Calculated properties

Within r²SCAN, the (001) face of ErNiIr (No. 74) (spin polarization neglected) is found to have a work function of 3.6 eV.
Within r²SCAN, the (001) face of HfTaC (No. 62) is found to have a work function of 3.9 eV.
Within HSE, CdAu2GeTe2S2 (C2) is found to have a calculated band gap of 1.7 eV.
TiPtZn2 (Fm-3m) (no spin) was studied in r²SCAN, where its shear modulus equals 43 GPa and its Young's modulus equals 119 GPa.
Within r²SCAN, Ba₄Y₂O₇ (No. 14) is found to have a density of 5.63 g/cm³, an energy above competing phases of 87 meV/atom and a cohesive energy of 5.91 eV/atom.
The (100) face of spinel CuRh₂S₄ (No. 227) was studied in the study of adsorption in BEEF-vdW (on RPBE's structures), where its spread of the adsorption energy of H over BEEF-vdW's ensemble equals 0.11 eV, its spread of the adsorption energy of S over BEEF-vdW's ensemble equals 0.09 eV and its spread of the adsorption energy of H less that of S over BEEF-vdW's ensemble equals 0.11 eV.
Ba₂Cu₂CoO₂S₂ (No. 139) was studied in r²SCAN, where its elongation of the equilibrium shape equals 1, its flatness of the equilibrium shape equals 1.17, its mean surface energy of the equilibrium shape equals 0.62 J/m², its formation energy of a 5 nm particle equals -1.451 eV per atom and its sphericity of the equilibrium shape equals 0.92.
The (131) face of TcIr₂ (No. 63) was studied in r²SCAN, where its surface energy equals 3.2 J/m².